Calculations on the Kr + Pt system (two neutral atoms in free space) (lowest-energy electronic state found) with scalar-relativistic r2SCAN yield a highest occupied orbital energy (1.4 Å apart) of -5.78 eV, a highest occupied orbital energy (1.5 Å apart) of -5.74 eV, a highest occupied orbital energy (1.6 Å apart) of -5.72 eV, a highest occupied orbital energy (1.8 Å apart) of -5.68 eV, a highest occupied orbital energy (2 Å apart) of -5.11 eV and a highest occupied orbital energy (2.2 Å apart) of -4.72 eV.
With scalar-relativistic r2SCAN, we obtain for an isolated pair of neutral Be and Hf atoms (lowest electronic state found) a highest occupied orbital energy (0.45 Å apart) of -5.57 eV, a highest occupied orbital energy (0.5 Å apart) of -5.38 eV, a highest occupied orbital energy (0.6 Å apart) of -5.04 eV, a highest occupied orbital energy (0.7 Å apart) of -4.89 eV, a highest occupied orbital energy (0.8 Å apart) of -4.88 eV and a highest occupied orbital energy (0.9 Å apart) of -4.92 eV.
Calculations on the Rh + Cs system (two neutral atoms in free space) (lowest-energy electronic state found) with scalar-relativistic r2SCAN yield a highest occupied orbital energy (1.4 Å apart) of -5.89 eV, a highest occupied orbital energy (1.5 Å apart) of -5.62 eV, a highest occupied orbital energy (1.6 Å apart) of -5.20 eV, a highest occupied orbital energy (1.8 Å apart) of -4.10 eV, a highest occupied orbital energy (2 Å apart) of -3.34 eV and a highest occupied orbital energy (2.2 Å apart) of -2.78 eV.
With scalar-relativistic r2SCAN, we obtain for the Sr + Ba system (two neutral atoms in free space) (lowest-energy electronic state found) a highest occupied orbital energy (0.8 Å apart) of -3.09 eV, a highest occupied orbital energy (0.9 Å apart) of -3.05 eV, a highest occupied orbital energy (1 Å apart) of -3.02 eV, a highest occupied orbital energy (1.1 Å apart) of -3.14 eV, a highest occupied orbital energy (1.2 Å apart) of -3.28 eV and a highest occupied orbital energy (1.3 Å apart) of -3.09 eV.
Calculations on the He + Te system (two neutral atoms in free space) (lowest-energy electronic state found) with scalar-relativistic r2SCAN yield a highest occupied orbital energy (1.4 Å apart) of -5.97 eV, a highest occupied orbital energy (1.5 Å apart) of -5.91 eV, a highest occupied orbital energy (1.6 Å apart) of -5.87 eV, a highest occupied orbital energy (1.8 Å apart) of -5.83 eV, a highest occupied orbital energy (2 Å apart) of -5.39 eV and a highest occupied orbital energy (2.2 Å apart) of -5.39 eV.
With scalar-relativistic r2SCAN, we obtain for the Sc + Au system (two neutral atoms in free space) (lowest-energy electronic state found) a highest occupied orbital energy (0.7 Å apart) of -3.85 eV, a highest occupied orbital energy (0.8 Å apart) of -3.73 eV, a highest occupied orbital energy (0.9 Å apart) of -3.81 eV, a highest occupied orbital energy (1 Å apart) of -3.87 eV, a highest occupied orbital energy (1.1 Å apart) of -3.85 eV and a highest occupied orbital energy (1.2 Å apart) of -3.75 eV.
Calculations on the S + Pb system (two neutral atoms in free space) (lowest-energy electronic state found) with scalar-relativistic r2SCAN yield a highest occupied orbital energy (0.7 Å apart) of -3.62 eV, a highest occupied orbital energy (0.8 Å apart) of -3.36 eV, a highest occupied orbital energy (0.9 Å apart) of -3.45 eV, a highest occupied orbital energy (1 Å apart) of -3.67 eV, a highest occupied orbital energy (1.1 Å apart) of -3.89 eV and a highest occupied orbital energy (1.2 Å apart) of -4.11 eV.
Calculations on the Na + Pt system (two neutral atoms in free space) (lowest-energy electronic state found) with scalar-relativistic r2SCAN yield a highest occupied orbital energy (1.2 Å apart) of -2.76 eV, a highest occupied orbital energy (1.3 Å apart) of -3.06 eV, a highest occupied orbital energy (1.4 Å apart) of -3.62 eV, a highest occupied orbital energy (1.5 Å apart) of -4.25 eV, a highest occupied orbital energy (1.6 Å apart) of -4.76 eV and a highest occupied orbital energy (1.8 Å apart) of -4.59 eV.
With scalar-relativistic r2SCAN, we obtain for a free pair of neutral ruthenium atoms (lowest-energy electronic state found) a highest occupied orbital energy (0.3 Å apart) of -5.02 eV, a highest occupied orbital energy (0.35 Å apart) of -4.27 eV, a highest occupied orbital energy (0.4 Å apart) of -4.08 eV, a highest occupied orbital energy (0.45 Å apart) of -4.11 eV, a highest occupied orbital energy (0.5 Å apart) of -4.79 eV and a highest occupied orbital energy (0.6 Å apart) of -4.24 eV.
Calculations on the La + Hg system (two neutral atoms in free space) (lowest-energy electronic state found) with scalar-relativistic r2SCAN yield a highest occupied orbital energy (0.9 Å apart) of -2.81 eV, a highest occupied orbital energy (1 Å apart) of -2.58 eV, a highest occupied orbital energy (1.1 Å apart) of -2.50 eV, a highest occupied orbital energy (1.2 Å apart) of -2.70 eV, a highest occupied orbital energy (1.3 Å apart) of -2.78 eV and a highest occupied orbital energy (1.4 Å apart) of -2.77 eV.
With scalar-relativistic r2SCAN, we obtain for the Ge + Au system (two neutral atoms in free space) (lowest-energy electronic state found) a highest occupied orbital energy (0.35 Å apart) of -3.67 eV, a highest occupied orbital energy (0.4 Å apart) of -4.14 eV, a highest occupied orbital energy (0.45 Å apart) of -4.39 eV, a highest occupied orbital energy (0.5 Å apart) of -4.18 eV, a highest occupied orbital energy (0.6 Å apart) of -4.21 eV and a highest occupied orbital energy (0.7 Å apart) of -4.55 eV.
With scalar-relativistic r2SCAN, we obtain for the Ti + Au system (two neutral atoms in free space) (lowest-energy electronic state found) a highest occupied orbital energy (0.7 Å apart) of -4.00 eV, a highest occupied orbital energy (0.8 Å apart) of -3.33 eV, a highest occupied orbital energy (0.9 Å apart) of -3.17 eV, a highest occupied orbital energy (1 Å apart) of -3.48 eV, a highest occupied orbital energy (1.1 Å apart) of -4.00 eV and a highest occupied orbital energy (1.2 Å apart) of -3.89 eV.